DFT results

Calculations on interstitial H near the interface of HfO2/SiO2 on Si0.5Ge0.5(001) strained to Si (1.3 Å into the amorphous SiO2 from interface 1, the upper (001) face of Si0.5Ge0.5 against SiO2, bonded to 1 Si at charge +1, bonded to 1 Si at charge -1) with r2SCAN (remark: one site in one model; one charge is only metastable; its rebonding leaves an atom further out short of a bond; the same calculation in HSE06 missed its lab check) yield a transition level above valence band of Si0.5Ge0.5 (0/-1) of -0.31 eV.
Calculations on a Si vacancy (V_Si) near the interface of a coherent Si₀.₅Ge₀.₅ film on Si(001) (7.5 Å into the Si from interface 1, at a site bonded to 4 Si) with HISS (remark: one site in one model; the same calculation in HSE06 missed its lab check) yield a transition level above valence band of Si0.5Ge0.5 (0/-1) of 0.35 eV and a transition level above valence band of Si0.5Ge0.5 (-1/-2) of 0.67 eV.
Calculations on a regular Si-Si bond with added F near the interface of SiO2 on Si0.5Ge0.5(001) strained to Si (1.6 Å into the Si0.5Ge0.5 from interface 1) with TASK (remark: one site in one model; its depth differs with its charge; the same calculation in HSE06 missed its lab check) yield a transition level above valence band of Si0.5Ge0.5 (+1/-1) of 0.08 eV.